First-principles data

Calculations on Mn replacing Zr in baddeleyite (ZrO2) (charge +2, spin 1/2, about C1 symmetry, nucleus: O with 3 Zr at 2.06 to 2.14 Å, 5.3 Å from the atom with the most spin) with PBEsol on HSE06 geometries (remark: the ground state is unsure; may be spin-contaminated) yield an isotropic part of the ¹⁷O hyperfine tensor of 6.78 MHz, a ¹⁷O dipolar hyperfine coupling T (A∥ = a_iso + 2T) of 13.8 MHz, a nuclear quadrupole coupling constant of ¹⁷O of -0.91 MHz and an atomic spin population (Voronoi partitioning) of -0.091 electrons.

Calculations on a Fe monomer on bare AlN(10-10) (unreacted with the surface) with r²SCAN+rVV10 (remark: this method missed its lab check) yield an atomic binding energy to the surface, referenced to the atom in vacuum (positive if bound) of 2.73 eV.

With detailed balance with unit sticking on r²SCAN+rVV10//rev-vdW-DF2, we obtain for SiH4 adsorbed on Si-terminated HfSi(210) (axes b < c < a) (remark: the same calculation in rev-vdW-DF2 missed its lab check on binding energies) a lg(k_des/s⁻¹) at T = 200 °C of 2.8, a lg(k_des/s⁻¹) at T = 300 °C of 5.1 and a lg(k_des/s⁻¹) at T = 400 °C of 6.7.

With ωB97X-D3(BJ), we obtain for gaseous ScPhCl2⁺ (doublet, rearranged, cation of: dichloro(phenyl)scandium) a Hirshfeld charge of the scandium atom of 0.62 e, a Hirshfeld charge per Cl atom of -0.17 e, a Hirshfeld spin population on the Sc atom of 0.02 and a Hirshfeld atomic spin population of each Cl of 0.00.

With LAK on r²SCAN geometries, we obtain for Pb-substituted InGaZnO4 (R3m, 25% of the Ga sublattice, 3.1×10²¹ cm⁻³) (crystal with Ga and Zn in separate layers, periodic array of neutral dopants, at the undoped r2SCAN lattice, no spin-orbit coupling) (remark: not checked against measurements; its carriers are neither clearly free nor bound) a mean energy of the minority-spin Pb s level in the conduction band (above the valence band edge) of 2.53 eV, a bottom of the minority-spin Pb s level in the conduction band (above the valence band edge) of 1.82 eV, a top of the minority-spin Pb s level in the conduction band (above the valence band edge) of 2.81 eV, a filling of the minority-spin Pb s level in the conduction band of 5 % and a share on Pb of the minority-spin Pb s level in the conduction band of 34 %.

Calculations on CCCHC(O)CO on Rh(100) with rev-vdW-DF2 yield a Bader charge on the adsorbate (net) of -0.90 e, a ΔΦ (after minus before adsorption) at one adsorbate per 1.16 nm² of 0.10 eV and a maximum harmonic vibrational wavenumber of the adsorbate of 3030 cm^-1.

With PBEsol, we obtain for the band of the O-H stretch of hydrogen-bonded OH bonded to two Al (2 modes per cell) at the reacting site after the step O-SiMe3* + TiCl4 → O-TiCl3* + SiMe3Cl (earlier: SiMe3(NMe2) binds at O-H and loses NMe2 as HNMe2) on α-Al2O3(0001) (hydroxylated, bridging OH: 15.3 nm⁻²) (1.4 nm² cell) (remark: not checked against measurements; the product may have lower forms) an infrared intensity I⊥ (per cell, field perpendicular to the surface plane) of 100 km/mol.

With r2SCAN, we obtain for Ge on Si's site next to interstitial Si in diamond cubic Si (space group Fd-3m) (net spin 1 μB at charge +1 and 0 μB at charge 0, in a metastable form at charge 0) (remark: one charge is never the lowest (negative U); it has rearranged away from the named sites; the carrier changes its orbital on the way; one vibration describes it poorly; from an extrapolated curve; such barriers missed their lab check, and real ones can be far lower) a classical electron trapping barrier from configuration-coordinate potential energy curves, defect charge +1 before capture of 0.07 eV and a classical hole capture barrier at charge 0 from the configuration coordinate diagram of 0.00 eV.

With HSE06, we obtain for a complex of Al replacing Si and the O vacancy in ZrSiO4 (space group #141) (charge +2, spin 1/2, about C1 symmetry, nucleus: Zr with 8 O at 2.11 to 2.31 Å, 2.18 Å from the atom with the most spin) (remark: the isotropic part lacks core polarization) a ⁹¹Zr anisotropic hyperfine coupling constant b (A∥ = a + 2b) of -0.83 MHz.

With RPBE + transition-state theory with a kT/h prefactor, we obtain for an oxygen vacancy close to the interface between amorphous SiO2 and (-201) β-Ga2O3 (5.1 Å into the amorphous SiO2 from interface 1, total charge 0, reaction: Si-Si + a free H atom → Si• + H-Si, or a bridge of H) (remark: one path at one site in one model; not checked against measurements) a log10(k_reverse [s⁻¹]) at 125 °C, incl. ZPE of 0.4 and a log10(k_reverse [s⁻¹]) at 400 °C, incl. ZPE of 5.7.

Calculations on an O atom (bonded to 4 In; 3.70 Å from the defect) at an O vacancy (charge +2; the missing O was bonded to 2 In and 1 Zn; nearest metals In at 2.4 Å, Zn at 2.5 Å, In at 2.6 Å, In at 3.3 Å and In at 3.6 Å) in amorphous In-Ga-Zn oxide (In:Ga:Zn = 10:1:1) with LAK on r²SCAN geometries (remark: such values missed their lab check; a learned potential made the glass; the structure isn't a minimum in HSE06; includes a lasting rearrangement of the glass) yield a ¹⁷O quadrupolar coupling constant C_Q of 2.68 MHz.

Calculations on a surface Hf atom (bonded to 6 O, and to Cl of the adsorbate; 1.2 Å below the adsorbate-free surface's top heavy atom) beside intact adsorbed Cl2 on hydroxylated monoclinic HfO2(001), with 7.6 bridging OH per nm² (coverage 0.95 per nm²) with r²SCAN on r²SCAN+rVV10 geometries yield a ground-state Bader charge of Hf of 2.62 e and a Q_Bader of Hf (final state, incl. core-hole charge) of 2.75 e.

Calculations on the recoil ejection of F from the surface of initially bare diamond(100), with symmetric dimers (2×1), then modified (added F: 2.0 per nm²) (kick along the outward normal to the F atom, which has 1 F-C bond to the surface and is outermost, 1.01 nm² cell at 0 K) with r2SCAN (remark: Bader's method divides the host's own bonds unreliably) yield an avg. Bader charge (bonded C neighbors, pre-kick) of 0.59 e.

Calculations on an O atom (bonded to 2 Ga and 2 Zn; to 2 Ga and 1 Zn without the defect; 2.53 Å from the defect) at an O vacancy (charge 0; the missing O was bonded to 2 Ga and 1 Zn; nearest metals Ga at 1.2 Å, Ga at 1.6 Å, Zn at 2.1 Å, Zn at 2.8 Å and Ga at 3.2 Å) in amorphous gallium-zinc oxide (1:1 Ga:Zn) with LAK on r²SCAN geometries (remark: such values missed their lab check; a learned potential made the glass) yield a ¹⁷O quadrupolar coupling constant C_Q of 2.78 MHz.

With r²SCAN+rVV10, we obtain for the clean ZrN(100) surface with an adsorbed Bi_5 cluster (lowest form found, unreacted with the surface) (remark: this method missed its lab check; the flat form isn't level) a cluster binding energy per atom vs. separated adatoms on the surface (positive = bound) of -0.04 eV, an average binding energy per atom of the supported cluster, free-atom reference (positive = bound) of 2.95 eV and an energy to split into supported clusters of 3 and 2 atoms of 0.33 eV.

Calculations on substitutional Cl on the O site in amorphous Ga-Zn-O (Ga:Zn = 5:1) (mean over sites) with HSE06 (remark: a learned potential made the glass; not checked against measurements) yield a Fermi level, counted upwards from the conduction band minimum, at which the ion takes two electrons and parts into a neutral O vacancy and a distant ion (charge +1) of -0.38 eV.

Calculations on the band of the C-C stretch of CH bonded to two C and Co (mixed with the bend of CH bonded to two C and Co; the higher in wavenumber of 2 such; 2 modes per cell) at the reacting site after the step CoCp(CO)2 → Co(C5H5)(CO)* + CO* on bare Ru(0001) (1.0 nm² cell) with rev-vdW-DF2 (remark: the product may have lower forms) yield a mean length of the bonds involved in the stretch of 1.432 Å.

Calculations on an In atom (bonded to 5 O; 3.97 Å from the defect) at an O vacancy holding one H (charge -1; as H on metal; the missing O was bonded to 1 In, 1 Ga and 2 Zn; nearest metals In at 2.0 Å, Zn at 2.0 Å, Zn at 2.1 Å, Ga at 2.2 Å and Zn at 3.4 Å) in amorphous indium gallium zinc oxide with an atomic ratio of In:Ga:Zn = 1:1:2 with r2SCAN (remark: such values missed their lab check, which had only other elements; a learned potential made the glass; metals trap two of the electrons, and in HSE06 such forms are almost never as stable as charge +1; the sign means little, as η is near 1) yield a quadrupole coupling constant C_Q of ¹¹⁵In of -161 MHz and a ηQ of 0.99.

With PBEsol, we obtain for LuAlSi (space group #63) (remark: not checked against measurements) a spin-summed Fermi surface area of 16.8 Å⁻², a vF (Fermi-surface average) of 7.17 ×10⁵ m/s and a N(EF) of 0.284 states/(eV atom).

With B3LYP-D4/C-PCM, we obtain for the breaking of the Ge-Si bond in a cluster model of SiGe, GeH(SiH3)F-SiH3, on reaction with OH⁻ in the aqueous phase (3 further explicit waters, etchant at 1 mol/L, associative path) (remark: this method missed its lab check; ωB97M-V's barriers for Ge and SiGe are far above those from measured etch rates) a ΔG at 25 °C from the lower to the upper of the two points defining the ωB97M-V barrier of 119.9 kJ/mol.

Calculations on ZrO2 in the antipolar Pbca structure, dual-substituted on the cation sublattice with 6.25% Al and 6.25% Ta (clamped to the polar phase's (001) plane at -2% biaxial strain, in its own lowest orientation, one quasi-random Zr28Al2Ta2O64 cell) with r²SCAN+rVV10 yield a volume/cation of 33.21 Å^3 and an average in-plane stress (positive = tensile, negative = compressive) of 1.4 GPa.

Calculations on an O atom (bonded to 1 In and 2 Ga; 3.28 Å from the defect) at an O vacancy holding one H (charge -1; as H on metal; the missing O was bonded to 3 Ga; nearest metals Ga at 1.6 Å, Ga at 1.7 Å, Ga at 2.1 Å, Ga at 3.4 Å and Ga at 3.5 Å) in amorphous indium gallium zinc oxide with an atomic ratio of In:Ga:Zn = 1:4:1 with r2SCAN (remark: not checked against measurements; a learned potential made the glass; metals trap two of the electrons, and in HSE06 such forms are almost never as stable as charge +1; without the cell's charged background, about 0.2 eV higher per unit of positive charge; with the core hole its sign may differ) yield an initial-state ΔBE(O 1s) vs. the O mean in the defect-free film of -0.60 eV and an initial-state O 1s core-level binding energy shift relative to the same atom in the defect-free structure of -0.25 eV.

With r²SCAN+rVV10//rev-vdW-DF2, we obtain for the surface reaction in which adsorbed Zn(hfac) on Cu(111) splits into Zn* and hfac* (hfac: hexafluoroacetylacetonate) (remark: the same calculation in rev-vdW-DF2 missed its lab check; only an estimate, as no saddle converged) a forward activation barrier from the adsorbed reactant of 0.93 eV.

Calculations on Be_i in amorphous W36Si14N50 (relaxed from the largest voids, mean over sites) with PBEsol on r²SCAN geometries (remark: not checked against measurements; a learned potential made the glass) yield an E_sol (ref. bulk Be) of -0.85 eV.

Calculations on the band of the twist of CH2 bonded to C and Si (mixed with the rock of CH3 bonded to C; one mode per cell) at the reacting site after the step N-H* + Si(nPr)(OMe)3 → N-Si(nPr)(OMe)2* + MeOH on β-Si3N4(0001) with 6.0 NH2/nm² and 6.0 NH/nm² (1.5 nm² cell) with r²SCAN+rVV10 (remark: such values missed their lab check in r2SCAN+rVV10; the product may have lower forms) yield a harmonic wavenumber of 1011 cm^-1.

Calculations on a Pbcn TiO2 (001) slab model (α-PbO2 prototype, 6 cation layers, no substrate) (indexed on a 4.5 × 5.5 × 4.9 Å cell, 2×1 cell, with 5 H2O taken up on each face per 50 Å² cell) with one-shot HSE06 on r²SCAN+rVV10 orbitals and geometries (remark: not checked against measurements; some molecules are loosely bound and turn easily; sensitive to the arrangement of H) yield an ionisation energy minus that of the adsorbate-free film (taken from the bulk valence band edge, mean of both sides) of -0.75 eV.

Calculations on a C atom (bonded to H and 2 C, and to Pd of the surface) of intact adsorbed hexafluoroacetylacetone (enol) on pristine palladium (111) substrate (coverage 0.95 per nm²) with r²SCAN on r²SCAN+rVV10 geometries yield a ground-state Bader charge of C of -0.04 e, a Q_Bader of C (final state, incl. core-hole charge) of -1.15 e and an adsorbate Bader electron gain in the core-hole state (overstates charge transfer) of 0.82.

Calculations on the reaction Si2Cl6* → 2 SiCl3* on Si-terminated CoSi2(111) precovered with 3.4 acac per nm² (1.49 nm² cell, acac: acetylacetonate) with optB88-vdW//rev-vdW-DF2 (remark: the same calculation in rev-vdW-DF2 missed its lab check on clean surfaces' barriers; the surface itself rearranges; the layer rearranges into a lower form than its reference; the layer has a lower arrangement that the search missed; counts from the reactant's rearranged layer; the top may be too high, as its layer is in a higher form than the reactant's; the barrier may be too low, as DFT didn't follow the whole path) yield a forward activation barrier from the adsorbed reactant of 0.95 eV.

Calculations on N2O(ads) → N2(ads) + O(ads) on MeCp-covered Ir(111) (1.9 MeCp/nm²) (1.61 nm² cell) with harmonic transition-state theory on RPBE//rev-vdW-DF2 yield a log10 of the site-normalized backward rate constant in s⁻¹ at unit coverages, 300 °C of -4.9 and a log₁₀ of the reaction probability per gas-surface collision at 300 °C, without blocking by the layer of -4.9.

Calculations on F_O in low-density a-InGaZnO4 (5.24 g/cm³) (at an O site originally bonded to Ga at 1.82 Å, In at 2.15 Å, In at 2.19 Å) with DD-PBE0 (remark: a learned potential made the glass; not checked against measurements; one site in one model) yield a Fermi level, counted upwards from the conduction band minimum, at which the ion takes two electrons and parts into a neutral O vacancy and a distant ion (charge +1) of 0.09 eV.

With optB88-vdW//rev-vdW-DF2, we obtain for cleavage of MoO2Cl2* into MoO2Cl* + Cl* on a Mo3Si(110) slab terminated by Si and pre-covered by 7.4 CH3 per nm² (1.35 nm² cell) (remark: the same calculation in rev-vdW-DF2 missed its lab check on clean surfaces' barriers; the surface itself rearranges; the layer rearranges into a higher form than its reference, and a lower one may exist; the layer has a lower arrangement that the search missed; the saddle has no imaginary mode on a rigid slab) a forward activation barrier from the adsorbed reactant of 0.75 eV.

Calculations on Ir replacing Pb in tetragonal PbTiO3 (space group #99) with HSE06 yield a 0–0 transition energy for electron capture starting from charge state 0 of 1.69 eV, a structural relaxation energy after a defect of charge 0 captures an electron of 0.89 eV, a mean energy of the phonons coupled to electron capture by a center of charge 0 of 67 meV, a lower-bound Huang-Rhys factor for capture of an electron by the defect with charge 0 of 13.4, a classical electron capture barrier for charge state 0 of 0.18 eV and a PL peak position for radiative electron capture by the 0 charge state of 0.80 eV.